ωB97M(2) with measured sublimation enthalpies run on the reaction Ir(acac)3(g) + 3/2 SiH4(g) → Ir(s) + 3/2 SiH3OC(CH3)(CHC(CH3)(O))(g) + 3/2 Hacac(g), Hacac: acetylacetone (enol), acac: acetylacetonate (remark: the same calculation in ωB97M-V missed its lab check) finished: reaction enthalpy at 298 K = -0.77 eV
CCSD(T) with measured sublimation enthalpies run on reaction Ru(EtCp)2(g) + 14 O2(g) → Ru(s) + 14 CO2(g) + 9 H2(g) finished: reaction enthalpy at 298 K = -58.37 eV
CCSD(T) with measured sublimation enthalpies run on reaction Rh(CH2CHCH2)(CO)2(g) + 3 O3(g) → Rh(s) + 5/6 CH3CHCH2(g) + 5/2 CO2(g) + 3 O2(g) finished: reaction enthalpy at 298 K = -12.39 eV
ωB97M(2) with measured sublimation enthalpies run on reaction Mo(acac)3(g) + 0.4688 AlH3(N(CH3)3)(g) → Mo(s) + 0.4688 AlH3(g) + 51/16 CH2CCHCCH(g) + 0.4688 HCN(g) + 6 H2O(g), acac: acetylacetonate (remark: the same calculation in ωB97M-V missed its lab check) finished: reaction enthalpy at 298 K = 13.83 eV
ωB97M(2) with measured sublimation enthalpies and rev-vdW-DF2's formation energy of the solid run on reaction 3 Mo(C6H6)2(g) + 2 SiH3Cl(g) → Mo3Si(s) + 6 C6H6(g) + SiCl2(g) + 3 H2(g) (remark: the same calculation in ωB97M-V missed its lab check) finished: reaction enthalpy at 298 K = -3.81 eV
ωB97M-V with measured sublimation enthalpies and rev-vdW-DF2's formation energy of the solid run on overall reaction MoCl4(g) + 4 SiH3CH3(g) = MoSi2(s) + 2 SiCl2(g) + 6 H2(g) + 4 CH3(g) (remark: this method missed its lab check) finished: reaction enthalpy at 298 K = 5.98 eV
CCSD(T) with measured sublimation enthalpies and rev-vdW-DF2's formation energy of the solid run on reaction 14 Al(CH3)2Cl(g) + TiI4(g) → Al3Ti(s) + 7 Al(CH3)Cl2(g) + 4 AlI(g) + 21 CH3(g) finished: reaction enthalpy at 298 K = 41.34 eV
ωB97M(2) with measured sublimation enthalpies and rev-vdW-DF2's formation energy of the solid run on reaction Ru(EtCp)2(g) + SiHCl3(g) → RuSi(s) + 2 cyclo[C(CHCH3)CHCHCHCH](g) + 3 HCl(g) (remark: the same calculation in ωB97M-V missed its lab check) finished: reaction enthalpy at 298 K = 4.25 eV
ωB97M(2) with measured sublimation enthalpies and rev-vdW-DF2's formation energy of the solid run on reaction Ni(iPr-dad)2(g) + 2 SiH4(g) → NiSi2(s) + iPr-dad(g) + CH3CHCH2(g) + CH2CCH2(g) + 2 HCN(g) + 6 H2(g), iPr-dad: 1,4-diisopropyl-1,4-diazabutadiene (remark: the same calculation in ωB97M-V missed its lab check) finished: reaction enthalpy at 298 K = 3.94 eV
ωB97M(2) with measured sublimation enthalpies and rev-vdW-DF2's formation energy of the solid run on the reaction Ru(CO)5(g) + 6 Al(CH3)3(g) → RuAl6(s) + 5 CO(g) + 18 CH3(g) (remark: the same calculation in ωB97M-V missed its lab check) finished: reaction enthalpy at 298 K = 31.83 eV
CCSD(T) with measured sublimation enthalpies and rev-vdW-DF2's formation energy of the solid run on reaction Ni(dmap)2(g) + 2 SiH3Cl(g) → NiSi(s) + 2 CH3N(CH3)CH2C(CH3)O(g) + SiCl2(g) + 4 H2(g), dmap: 1-dimethylamino-2-propoxide finished: reaction enthalpy at 298 K = 1.63 eV
CCSD(T) with measured sublimation enthalpies and rev-vdW-DF2's formation energy of the solid run on reaction Rh(CH2CHCH2)3(g) + 3/2 Al(CH3)2Cl(g) → RhAl(s) + 1/2 AlCl3(g) + 3 CH3CHCH2(g) + 3/2 C2H2(g) + 3/2 H2(g) finished: reaction enthalpy at 298 K = 0.35 eV